Computed values

uncovered Mo(110) vs. NH₂/NH-terminated amorphous Si₃N₄ (4.3 and 4.3 per nm² respectively), initial uptake of MoCl5 after the inhibitor butanoic acid (100 Pa; a full layer wherever it stays), P_prec = 10 Pa; transition-state theory on rev-vdW-DF2//r2SCAN+rVV10 (no better than guessing on published processes) (remark: this method missed its lab check on sticking probabilities; first steps on ideal surfaces, not a film's selectivity; one patch of a glass that a learned potential made; the limits are for a further step that takes 1 s or no time; the slab has a lower form; this approach missed its lab check on selectivity; uptake on Si3N4 is rough); lower limit of log10 r_uptake(Mo(110)) − log10 r_uptake(Si₃N₄) at 250 °C: 10.2; upper bound on log10 of the uptake-rate ratio, Mo(110) to Si₃N₄, at 250 °C: 19.5